Relaxed structures from a DFT study of a vacancy of Ti in TiO2 (I41/amd)

They can include metastable forms and reference structures, such as a clean host or a free molecule. Learned potentials proposed many of the starting structures, and made any amorphous part.

A periodic cell (O108Ti53, charge -2), relaxed in HSE06:
161
Lattice="-3.7775 7.5551 9.5809 -7.5551 3.7775 -9.5809 -13.2214 -1.8888 4.7904" pbc="T T T"
O -15.145 2.813 -6.405
O -11.399 2.856 -6.361
Ti -9.363 2.815 -6.105
O -7.55 2.813 -6.072
Ti -13.208 2.824 -5.996
Ti -5.789 2.823 -6.042
O -13.271 4.726 -5.563
O -9.455 4.718 -5.582
O -13.235 2.833 -3.986
O -5.629 2.837 -3.996
O -16.861 2.865 -4.027
O -9.435 6.602 -4.03
O -9.484 2.837 -3.938
Ti -16.996 4.698 -3.596
Ti -13.238 4.729 -3.616
Ti -9.432 4.68 -3.63
O -11.34 4.697 -3.201
O -7.563 4.709 -3.171
O -15.086 4.762 -3.153
O -18.857 1.605 -3.142
O -13.246 8.524 -1.676
O -9.413 8.483 -1.681
O -16.958 0.934 -1.591
O -13.22 0.91 -1.627
O -9.444 0.905 -1.617
O -5.665 0.951 -1.586
O -1.886 0.957 -1.607
O -20.771 4.719 -1.616
O -16.982 4.722 -1.616
O -5.672 4.715 -1.604
O -13.18 4.781 -1.596
O -9.482 4.774 -1.611
Ti -11.328 8.719 -1.369
Ti -11.348 0.789 -1.265
Ti -11.332 4.442 -1.281
Ti -15.156 0.94 -1.202
Ti -7.557 0.927 -1.208
Ti -3.774 0.923 -1.188
Ti -18.893 4.705 -1.2
Ti -15.107 4.74 -1.19
Ti -7.562 4.731 -1.208
O -11.333 2.736 -0.861
O -11.306 10.386 -0.904
O -15.069 2.846 -0.782
O -7.589 2.829 -0.789
O -3.772 2.834 -0.777
O -18.87 6.608 -0.786
O -15.09 6.615 -0.771
O -7.576 6.593 -0.794
O -18.863 2.861 -0.746
O -11.337 7.319 -0.168
O -11.322 4.681 0.657
O -11.337 0.918 0.777
O -7.566 0.94 0.777
O -3.765 0.947 0.794
O -15.129 0.951 0.785
O -18.885 4.73 0.787
O -15.118 4.729 0.782
O -7.552 4.713 0.769
O -15.131 8.484 0.777
Ti -11.331 2.709 1.237
Ti -18.872 2.806 1.178
Ti -15.103 2.834 1.187
Ti -7.561 2.82 1.174
Ti -3.773 2.825 1.189
Ti -22.608 6.568 1.18
Ti -18.868 6.593 1.181
Ti -15.102 6.618 1.213
Ti -7.54 6.599 1.203
Ti -15.058 10.382 1.245
Ti -11.322 6.381 1.314
O -17 2.846 1.619
O -13.218 2.848 1.584
O -9.448 2.829 1.589
O -5.674 2.83 1.607
O -20.749 6.603 1.584
O -16.992 6.604 1.622
O -13.222 6.579 1.669
O -9.427 6.586 1.667
O -9.433 9.641 1.66
O -13.309 10.302 1.675
O -11.325 2.86 3.132
O -11.346 -0.942 3.187
O -7.568 2.832 3.161
O -3.791 2.814 3.177
O -15.112 2.852 3.164
O -18.891 6.618 3.165
O -15.127 6.628 3.195
O -11.322 6.643 3.237
O -7.534 6.621 3.184
Ti -9.44 -0.951 3.611
Ti -17.015 2.831 3.592
Ti -13.246 2.829 3.6
Ti -9.423 2.837 3.602
Ti -5.66 2.836 3.576
Ti -1.877 2.805 3.571
Ti -20.762 6.613 3.602
Ti -17.007 6.614 3.606
Ti -13.24 6.632 3.634
Ti -9.415 6.638 3.638
Ti -5.655 6.624 3.603
Ti -13.249 -0.991 3.733
O -13.179 1.017 3.952
O -9.474 0.951 3.996
O -17.006 4.72 4.009
O -9.442 4.72 4.015
O -5.683 4.715 3.989
O -13.218 4.755 4.008
O -20.855 8.483 4.048
O -17.028 8.494 4.021
O -13.258 8.509 4.026
O -9.393 8.469 4.072
O -13.359 -0.798 5.523
O -13.225 2.875 5.546
O -20.633 6.552 5.538
O -17.006 2.835 5.562
O -9.443 2.825 5.554
O -5.659 2.835 5.556
O -17.02 6.598 5.571
O -13.211 6.62 5.589
O -9.437 6.595 5.608
O -5.683 6.607 5.565
Ti -13.221 0.926 5.959
Ti -17.002 4.715 5.987
Ti -13.216 4.729 5.976
Ti -9.457 4.72 5.985
Ti -5.71 4.716 5.961
Ti -20.837 8.472 6.041
Ti -17.047 8.506 5.996
Ti -13.21 8.542 5.986
Ti -9.41 8.525 6.001
O -3.778 4.722 6.33
O -11.314 0.922 6.403
O -15.13 1.009 6.415
O -18.876 4.678 6.416
O -15.111 4.724 6.405
O -11.333 4.716 6.407
O -7.574 4.698 6.386
O -15.117 8.447 6.398
O -18.894 8.492 6.402
O -11.323 8.513 6.412
O -7.55 8.487 6.433
O -16.992 4.706 7.967
O -13.217 4.71 7.966
O -9.441 4.714 7.966
Ti -15.101 4.672 8.373
Ti -11.332 4.721 8.389
Ti -7.555 4.735 8.386
O -15.098 2.82 8.776
O -18.863 6.606 8.806
O -15.112 6.566 8.799
O -11.328 6.605 8.795
O -7.556 6.606 8.805
O -15.1 4.703 10.359
O -11.334 4.72 10.352
Ti -18.835 6.619 10.796
Ti -15.132 6.553 10.842
Ti -11.333 6.6 10.794
O -17.007 6.609 11.158
O -13.237 6.596 11.202
O -9.482 6.603 11.215

A periodic cell (O108Ti53, charge -1, net moment 1 μB), relaxed in HSE06:
161
Lattice="-3.7775 7.5551 9.5809 -7.5551 3.7775 -9.5809 -13.2214 -1.8888 4.7904" pbc="T T T"
O -10.945 2.833 -6.767
O -15.139 2.833 -6.345
O -7.572 2.893 -6.152
Ti -5.758 2.839 -6.115
Ti -13.396 2.833 -5.955
Ti -9.296 2.791 -5.81
O -13.153 4.692 -5.594
O -9.463 4.742 -5.518
O -17.016 2.84 -4.005
O -13.216 2.843 -4.011
O -5.642 2.839 -3.955
O -9.414 6.623 -3.994
O -9.455 2.834 -3.947
Ti -17.006 4.734 -3.59
Ti -13.211 4.731 -3.578
Ti -9.425 4.758 -3.574
O -15.099 4.716 -3.18
O -7.549 4.729 -3.162
O -11.323 4.764 -3.145
O -13.241 8.44 -1.675
O -9.429 0.938 -1.578
O -5.654 0.943 -1.605
O -16.94 0.964 -1.578
O -13.19 0.954 -1.607
O -1.885 0.963 -1.627
O -20.776 4.704 -1.61
O -16.991 4.726 -1.622
O -9.436 4.74 -1.589
O -5.657 4.725 -1.608
O -13.208 4.751 -1.616
O -9.429 8.463 -1.631
Ti -11.328 8.616 -1.317
Ti -3.749 0.94 -1.221
Ti -15.136 0.954 -1.204
Ti -11.33 0.971 -1.196
Ti -7.53 0.971 -1.197
Ti -18.905 4.697 -1.203
Ti -15.117 4.719 -1.204
Ti -7.534 4.745 -1.191
Ti -11.315 4.773 -1.19
O -18.853 2.838 -0.78
O -15.073 2.847 -0.776
O -7.541 2.837 -0.773
O -3.765 2.839 -0.782
O -11.319 2.852 -0.761
O -18.875 6.611 -0.783
O -15.112 6.603 -0.784
O -7.539 6.611 -0.779
O -11.291 6.63 -0.676
O -15.133 8.493 0.742
O -11.321 0.943 0.791
O -7.562 0.943 0.79
O -3.75 0.926 0.751
O -15.124 0.953 0.784
O -18.893 4.727 0.774
O -15.123 4.726 0.777
O -11.344 4.701 0.829
O -7.57 4.728 0.791
O -11.712 8.553 0.763
Ti -15.334 10.374 1.134
Ti -18.868 2.792 1.183
Ti -15.098 2.835 1.198
Ti -11.335 2.774 1.214
Ti -7.56 2.832 1.203
Ti -3.765 2.824 1.184
Ti -11.356 6.476 1.236
Ti -22.637 6.605 1.183
Ti -18.879 6.585 1.192
Ti -15.116 6.604 1.195
Ti -7.566 6.621 1.201
O -12.538 9.387 1.302
O -16.994 2.85 1.619
O -13.22 2.829 1.612
O -9.44 2.832 1.617
O -5.66 2.818 1.602
O -20.761 6.625 1.609
O -16.996 6.609 1.62
O -13.243 6.562 1.647
O -9.472 6.684 1.609
O -11.358 -0.928 3.189
O -11.325 2.843 3.177
O -7.549 2.809 3.171
O -3.776 2.835 3.169
O -15.112 2.855 3.172
O -18.88 6.63 3.176
O -15.119 6.62 3.184
O -11.342 6.61 3.203
O -7.564 6.614 3.165
Ti -9.553 -0.95 3.642
Ti -16.996 2.84 3.591
Ti -13.225 2.802 3.605
Ti -9.444 2.841 3.598
Ti -5.65 2.824 3.571
Ti -1.877 2.818 3.588
Ti -20.77 6.633 3.597
Ti -16.995 6.622 3.603
Ti -13.238 6.589 3.624
Ti -5.667 6.618 3.589
Ti -9.455 6.651 3.604
Ti -13.255 -1.039 3.725
O -9.457 0.948 4.015
O -13.213 0.989 3.977
O -16.999 4.731 4.018
O -13.225 4.738 4.029
O -9.441 4.728 4
O -5.675 4.711 3.982
O -20.802 8.498 4.007
O -16.942 8.527 3.999
O -9.438 8.513 4.012
O -13.218 8.461 4.095
O -13.289 -0.882 5.52
O -5.686 2.814 5.539
O -17.003 2.835 5.571
O -13.233 2.845 5.568
O -9.446 2.837 5.566
O -20.739 6.602 5.563
O -16.996 6.622 5.568
O -13.229 6.588 5.623
O -9.453 6.619 5.56
O -5.672 6.6 5.557
Ti -13.224 0.873 5.952
Ti -17.006 4.714 5.99
Ti -13.226 4.67 5.998
Ti -9.456 4.746 5.966
Ti -5.688 4.717 5.951
Ti -13.218 8.424 6.04
Ti -20.831 8.488 6.031
Ti -17.008 8.494 6.021
Ti -9.426 8.552 5.983
O -3.779 4.686 6.344
O -11.33 0.943 6.405
O -15.12 0.954 6.413
O -18.889 4.723 6.404
O -15.12 4.72 6.418
O -11.335 4.715 6.41
O -7.57 4.718 6.368
O -18.846 8.508 6.413
O -15.093 8.499 6.43
O -11.321 8.499 6.427
O -7.548 8.491 6.397
O -22.576 8.442 6.453
O -17.004 4.716 7.967
O -13.222 4.706 7.978
O -9.445 4.728 7.954
Ti -7.541 4.706 8.348
Ti -15.106 4.727 8.382
Ti -11.321 4.696 8.379
O -3.77 6.577 8.455
O -7.537 6.599 8.747
O -15.104 2.831 8.803
O -18.872 6.607 8.796
O -15.112 6.61 8.809
O -11.351 6.609 8.818
O -15.115 4.721 10.366
O -11.332 4.722 10.361
Ti -11.46 6.6 10.731
Ti -18.862 6.625 10.766
Ti -15.2 6.591 10.771
O -17.005 6.64 11.127
O -13.238 6.603 11.216
O -9.503 6.611 11.227

A periodic cell (O108Ti53, net moment 2 μB), relaxed in HSE06:
161
Lattice="-3.7775 7.5551 9.5809 -7.5551 3.7775 -9.5809 -13.2214 -1.8888 4.7904" pbc="T T T"
O -15.062 2.844 -6.418
O -11.32 2.854 -6.403
O -7.544 2.59 -6.228
Ti -13.264 2.841 -5.987
Ti -9.548 2.842 -5.921
Ti -5.568 2.855 -5.894
O -13.203 4.733 -5.568
O -9.392 4.727 -5.557
O -17.012 2.846 -4.002
O -13.247 2.84 -4.014
O -9.484 2.858 -3.988
O -5.644 2.853 -3.988
O -9.442 6.611 -3.993
Ti -17.021 4.714 -3.592
Ti -13.255 4.742 -3.602
Ti -9.423 4.773 -3.569
O -15.129 4.733 -3.172
O -11.343 4.697 -3.172
O -7.555 4.729 -3.161
O -1.996 1.007 -1.674
O -13.241 0.935 -1.607
O -17.008 0.974 -1.616
O -9.453 0.966 -1.605
O -5.701 0.952 -1.62
O -17.016 4.727 -1.616
O -13.239 4.688 -1.62
O -9.448 4.699 -1.61
O -20.774 4.758 -1.558
O -5.674 4.754 -1.598
O -13.181 8.548 -1.59
O -9.485 8.554 -1.589
Ti -11.359 4.554 -1.254
Ti -11.339 8.168 -1.308
Ti -15.084 0.918 -1.172
Ti -11.317 0.864 -1.197
Ti -7.526 0.959 -1.198
Ti -3.73 0.972 -1.233
Ti -18.913 4.728 -1.182
Ti -15.132 4.708 -1.192
Ti -7.561 4.723 -1.173
O -18.928 2.839 -0.761
O -15.124 2.847 -0.765
O -11.353 2.793 -0.764
O -7.553 2.852 -0.769
O -3.813 2.865 -0.763
O -11.342 6.487 -0.827
O -18.889 6.616 -0.77
O -15.095 6.621 -0.769
O -7.579 6.631 -0.768
O -11.329 8.466 0.679
O -11.306 0.947 0.801
O -15.139 0.967 0.779
O -7.518 0.97 0.783
O -3.757 0.964 0.791
O -18.883 4.731 0.795
O -15.112 4.732 0.785
O -11.337 4.685 0.798
O -7.55 4.736 0.787
O -15.053 8.515 0.796
Ti -15.116 2.841 1.209
Ti -7.535 2.836 1.212
Ti -3.76 2.833 1.201
Ti -18.886 2.863 1.235
Ti -18.877 6.63 1.207
Ti -15.114 6.62 1.192
Ti -7.544 6.624 1.202
Ti -22.64 6.66 1.18
Ti -15.141 10.432 1.183
Ti -11.324 2.766 1.258
Ti -11.316 6.463 1.263
O -9.431 2.834 1.635
O -17.002 2.853 1.636
O -5.647 2.859 1.626
O -20.787 6.614 1.64
O -17 6.626 1.62
O -13.217 6.608 1.626
O -9.452 6.604 1.614
Ti -11.321 10.031 1.573
O -13.227 2.818 1.652
O -13.126 10.497 1.656
O -11.219 -0.908 3.123
O -11.324 2.842 3.192
O -7.536 2.847 3.183
O -3.754 2.841 3.179
O -15.119 2.868 3.196
O -18.895 6.622 3.187
O -15.119 6.602 3.177
O -11.329 6.62 3.165
O -7.558 6.582 3.174
Ti -9.485 -0.92 3.551
Ti -16.994 2.849 3.618
Ti -13.234 2.82 3.608
Ti -9.419 2.842 3.606
Ti -5.642 2.848 3.601
Ti -1.863 2.829 3.606
Ti -20.789 6.63 3.615
Ti -17.015 6.622 3.611
Ti -13.262 6.614 3.59
Ti -9.412 6.621 3.619
Ti -5.664 6.671 3.616
O -9.404 0.966 4.024
O -17.012 4.739 4.034
O -9.426 4.721 4.031
O -5.659 4.729 4.027
O -20.761 8.507 4.024
O -16.978 8.506 4.014
O -13.289 8.509 4.022
O -9.374 8.488 4.012
O -13.218 4.774 4.061
O -13.227 1.081 4.188
O -9.483 2.84 5.594
O -5.684 2.832 5.579
O -16.952 2.853 5.596
O -20.827 6.633 5.591
O -17.017 6.63 5.576
O -9.474 6.603 5.574
O -5.671 6.616 5.581
O -13.216 6.675 5.597
O -13.226 2.983 5.685
Ti -13.222 1.254 5.978
Ti -17 4.738 6.007
Ti -9.454 4.714 6.007
Ti -5.695 4.761 5.959
Ti -13.219 4.885 6.045
Ti -20.748 8.544 5.98
Ti -16.99 8.52 5.993
Ti -9.414 8.482 6.005
Ti -13.202 8.558 6.019
O -15.068 0.897 6.41
O -11.373 0.894 6.407
O -3.779 4.635 6.385
O -18.891 4.747 6.408
O -7.545 4.725 6.428
O -15.113 4.798 6.436
O -11.322 4.775 6.436
O -18.909 8.518 6.402
O -15.131 8.509 6.425
O -11.36 8.541 6.404
O -7.621 8.487 6.37
O -22.745 8.61 6.438
O -17.007 4.731 7.984
O -9.426 4.719 7.989
O -13.214 4.753 7.998
Ti -11.319 4.736 8.408
Ti -7.546 4.736 8.407
Ti -15.112 4.754 8.403
O -3.792 6.96 8.361
O -15.099 2.844 8.816
O -18.948 6.623 8.756
O -15.078 6.61 8.775
O -11.325 6.623 8.8
O -7.553 6.62 8.813
O -15.114 4.721 10.386
O -11.304 4.721 10.368
Ti -11.363 6.632 10.77
Ti -18.804 6.647 10.881
O -17.005 6.618 10.891
Ti -15.217 6.629 10.89
O -13.146 6.616 11.153
O -9.394 6.62 11.184
O -17.001 5.736 14.137

A periodic cell (O108Ti53, charge -1, net moment 1 μB), relaxed in HSE06:
161
Lattice="-3.7775 7.5551 9.5809 -7.5551 3.7775 -9.5809 -13.2214 -1.8888 4.7904" pbc="T T T"
O -15.134 2.853 -6.405
O -11.394 2.871 -6.366
Ti -9.41 2.829 -6.085
Ti -13.222 2.845 -6.003
Ti -5.842 2.786 -5.99
O -7.573 2.906 -5.963
O -13.261 4.74 -5.564
O -9.493 4.731 -5.566
O -16.968 2.841 -4.012
O -13.188 2.845 -3.998
O -5.617 2.835 -3.993
O -9.426 6.616 -4.026
O -9.499 2.848 -3.912
Ti -17.006 4.729 -3.587
Ti -13.23 4.74 -3.613
Ti -9.431 4.691 -3.616
O -15.09 4.724 -3.164
O -11.338 4.728 -3.184
O -7.56 4.717 -3.166
O -16.96 0.909 -1.733
O -13.25 8.52 -1.68
O -9.415 8.513 -1.683
O -13.214 0.918 -1.637
O -9.434 0.912 -1.604
O -5.657 0.955 -1.574
O -1.879 0.96 -1.602
O -20.771 4.707 -1.609
O -16.981 4.742 -1.618
O -5.67 4.726 -1.61
O -13.186 4.784 -1.596
O -9.475 4.797 -1.596
Ti -11.339 8.704 -1.38
Ti -11.33 4.471 -1.268
Ti -11.334 0.804 -1.227
Ti -15.132 0.937 -1.176
Ti -7.553 0.934 -1.181
Ti -3.765 0.928 -1.169
Ti -18.892 4.693 -1.197
Ti -15.106 4.742 -1.197
Ti -7.556 4.745 -1.203
O -11.327 2.759 -0.86
O -11.328 10.374 -0.905
O -18.827 2.848 -0.773
O -15.094 2.842 -0.792
O -3.767 2.844 -0.771
O -7.582 2.852 -0.781
O -18.876 6.613 -0.779
O -15.091 6.618 -0.774
O -7.555 6.628 -0.774
O -11.331 7.253 -0.227
O -11.333 4.676 0.682
O -11.335 0.925 0.768
O -15.141 0.952 0.759
O -7.562 0.955 0.78
O -3.757 0.953 0.8
O -18.889 4.723 0.78
O -15.106 4.728 0.778
O -7.553 4.741 0.78
O -15.122 8.489 0.78
Ti -11.34 2.724 1.245
Ti -18.868 2.817 1.175
Ti -7.561 2.844 1.178
Ti -3.771 2.839 1.193
Ti -15.107 2.855 1.189
Ti -22.614 6.573 1.17
Ti -18.863 6.6 1.18
Ti -15.094 6.628 1.211
Ti -7.56 6.627 1.201
Ti -15.043 10.386 1.246
Ti -11.329 6.383 1.305
O -13.223 2.837 1.583
O -9.449 2.838 1.597
O -5.675 2.839 1.607
O -16.999 2.851 1.618
O -20.751 6.605 1.586
O -16.99 6.602 1.613
O -13.217 6.598 1.663
O -9.437 6.582 1.671
O -9.952 9.471 1.742
O -13.289 10.307 1.694
O -11.329 2.85 3.138
O -11.349 -0.953 3.182
O -7.569 2.844 3.165
O -3.791 2.837 3.175
O -15.115 2.859 3.161
O -18.885 6.613 3.169
O -15.12 6.635 3.187
O -7.543 6.621 3.185
O -11.323 6.657 3.236
Ti -9.455 -0.932 3.57
Ti -17.015 2.837 3.595
Ti -13.25 2.823 3.608
Ti -9.419 2.838 3.598
Ti -5.657 2.845 3.572
Ti -1.877 2.806 3.574
Ti -20.781 6.633 3.576
Ti -17.011 6.612 3.594
Ti -13.241 6.636 3.639
Ti -9.424 6.622 3.641
Ti -5.665 6.628 3.591
Ti -13.242 -1.004 3.745
O -13.203 1.012 3.961
O -9.464 0.954 4.006
O -17.002 4.727 4.006
O -9.453 4.722 4.023
O -5.687 4.728 3.985
O -13.217 4.761 4.007
O -20.749 8.508 3.98
O -17.003 8.507 4.007
O -13.244 8.525 4.036
O -9.379 8.467 4.093
O -13.274 -0.813 5.539
O -13.225 2.878 5.546
O -17.017 2.848 5.567
O -9.435 2.826 5.563
O -5.672 2.844 5.557
O -20.791 6.638 5.56
O -16.985 6.613 5.56
O -13.201 6.629 5.589
O -9.443 6.596 5.618
O -5.683 6.618 5.56
Ti -13.218 0.928 5.964
Ti -17.001 4.731 5.984
Ti -13.214 4.737 5.972
Ti -9.462 4.728 5.999
Ti -5.72 4.721 5.957
Ti -20.546 8.528 5.962
Ti -16.895 8.519 5.96
Ti -9.387 8.516 6.024
Ti -13.153 8.554 5.991
O -3.781 4.725 6.325
O -18.811 8.519 6.34
O -22.752 8.791 6.33
O -15.123 0.997 6.412
O -11.315 0.955 6.408
O -15.111 4.73 6.402
O -11.335 4.714 6.414
O -7.577 4.71 6.387
O -18.894 4.754 6.4
O -15.084 8.454 6.403
O -11.311 8.527 6.421
O -7.542 8.488 6.442
O -17 4.708 7.956
O -13.22 4.721 7.968
O -9.443 4.719 7.972
Ti -15.103 4.674 8.362
Ti -11.34 4.716 8.395
Ti -7.558 4.737 8.388
O -15.098 2.827 8.773
O -18.871 6.617 8.797
O -15.117 6.574 8.796
O -11.323 6.612 8.804
O -7.544 6.61 8.811
O -15.101 4.711 10.353
O -11.337 4.724 10.362
Ti -15.143 6.548 10.828
Ti -18.834 6.608 10.804
Ti -11.316 6.608 10.791
O -17.007 6.618 11.153
O -13.239 6.614 11.2
O -9.473 6.608 11.206

A periodic cell (O108Ti53, charge -2), relaxed in HSE06:
161
Lattice="-3.7775 7.5551 9.5809 -7.5551 3.7775 -9.5809 -13.2214 -1.8888 4.7904" pbc="T T T"
O -15.073 2.829 -6.417
O -11.339 2.857 -6.374
O -7.55 2.848 -6.295
Ti -13.244 2.831 -5.989
Ti -9.483 2.826 -5.955
Ti -5.652 2.842 -5.951
O -13.226 4.728 -5.567
O -9.454 4.731 -5.563
O -17.036 2.829 -3.995
O -13.238 2.83 -4.007
O -9.462 2.841 -3.985
O -5.674 2.847 -3.99
O -9.438 6.615 -4.004
O -20.776 2.767 -3.764
Ti -17.018 4.702 -3.602
Ti -13.248 4.733 -3.609
Ti -9.432 4.746 -3.601
O -15.117 4.724 -3.182
O -11.34 4.696 -3.182
O -7.557 4.733 -3.177
O -1.994 0.959 -1.685
O -13.227 0.931 -1.609
O -5.7 0.943 -1.621
O -16.987 0.987 -1.594
O -9.451 0.956 -1.606
O -20.774 4.702 -1.587
O -16.999 4.721 -1.623
O -13.229 4.687 -1.626
O -9.448 4.692 -1.621
O -5.673 4.742 -1.612
O -13.189 8.56 -1.619
O -9.477 8.56 -1.617
Ti -11.349 4.565 -1.251
Ti -11.338 8.21 -1.284
Ti -15.114 0.915 -1.178
Ti -11.322 0.855 -1.199
Ti -7.53 0.942 -1.206
Ti -3.719 0.943 -1.236
Ti -18.925 4.729 -1.214
Ti -15.131 4.706 -1.2
Ti -7.564 4.719 -1.199
O -11.34 6.509 -0.857
O -18.867 2.846 -0.771
O -15.103 2.842 -0.768
O -11.344 2.799 -0.77
O -7.553 2.842 -0.781
O -3.802 2.846 -0.773
O -18.889 6.609 -0.779
O -15.078 6.613 -0.787
O -7.59 6.618 -0.789
O -11.333 8.54 0.574
O -11.313 0.942 0.796
O -3.734 0.943 0.796
O -15.13 0.956 0.785
O -7.523 0.956 0.776
O -18.892 4.73 0.783
O -15.114 4.73 0.778
O -11.334 4.719 0.779
O -7.557 4.728 0.773
O -15.124 8.491 0.772
Ti -18.878 2.845 1.201
Ti -15.103 2.827 1.199
Ti -11.333 2.773 1.238
Ti -7.541 2.825 1.194
Ti -3.76 2.815 1.191
Ti -11.329 6.528 1.215
Ti -22.653 6.643 1.172
Ti -18.877 6.608 1.195
Ti -15.107 6.614 1.182
Ti -7.55 6.614 1.184
Ti -15.118 10.398 1.209
Ti -11.334 10.286 1.344
O -17.002 2.845 1.623
O -13.223 2.834 1.621
O -9.435 2.833 1.614
O -5.658 2.843 1.615
O -20.777 6.613 1.627
O -16.997 6.605 1.62
O -13.214 6.638 1.599
O -9.46 6.641 1.587
O -13.236 10.276 1.686
O -11.224 -0.947 3.111
O -11.333 6.616 3.136
O -11.322 2.83 3.174
O -7.546 2.84 3.17
O -3.773 2.83 3.173
O -15.119 2.852 3.181
O -18.888 6.608 3.179
O -15.105 6.608 3.169
O -7.573 6.592 3.158
Ti -9.492 -0.946 3.551
Ti -17.001 2.833 3.603
Ti -13.231 2.794 3.617
Ti -9.421 2.831 3.593
Ti -5.641 2.846 3.592
Ti -1.852 2.836 3.58
Ti -20.782 6.632 3.598
Ti -17.007 6.616 3.604
Ti -13.245 6.605 3.605
Ti -9.431 6.623 3.6
Ti -5.668 6.67 3.598
O -9.416 0.95 4.015
O -16.999 4.729 4.018
O -9.444 4.722 4.002
O -5.669 4.724 4.007
O -13.207 4.755 4.026
O -20.756 8.492 4.022
O -16.987 8.493 4.015
O -13.229 8.5 4.028
O -9.434 8.495 4.011
O -13.225 1.036 4.075
O -16.996 2.844 5.573
O -9.441 2.84 5.564
O -5.671 2.834 5.573
O -13.225 2.888 5.618
O -20.76 6.607 5.568
O -17.01 6.613 5.572
O -13.228 6.629 5.577
O -9.47 6.598 5.553
O -5.692 6.611 5.559
Ti -13.223 0.987 5.863
Ti -16.999 4.719 5.995
Ti -9.448 4.713 5.983
Ti -13.218 4.751 5.994
Ti -5.679 4.759 5.953
Ti -20.775 8.511 6.005
Ti -17.001 8.508 6.004
Ti -13.208 8.52 6.008
Ti -9.415 8.499 6
O -15.106 0.983 6.403
O -11.336 0.984 6.399
O -18.894 4.725 6.4
O -15.113 4.744 6.411
O -11.323 4.738 6.41
O -7.55 4.724 6.409
O -3.778 4.691 6.358
O -18.894 8.502 6.411
O -15.123 8.494 6.416
O -11.361 8.504 6.406
O -7.625 8.485 6.362
O -22.644 8.394 6.471
O -17.004 4.727 7.97
O -13.211 4.72 7.971
O -9.433 4.71 7.963
Ti -15.101 4.747 8.386
Ti -11.327 4.732 8.39
Ti -7.551 4.737 8.387
O -18.943 6.613 8.742
O -15.099 2.835 8.798
O -15.068 6.6 8.751
O -11.327 6.607 8.79
O -7.567 6.603 8.811
O -15.087 4.715 10.356
O -11.301 4.711 10.353
Ti -11.354 6.613 10.782
Ti -18.787 6.625 10.885
O -17 6.589 10.861
Ti -15.213 6.607 10.896
O -13.146 6.605 11.149
O -9.406 6.606 11.2
O -17.003 5.703 14.253
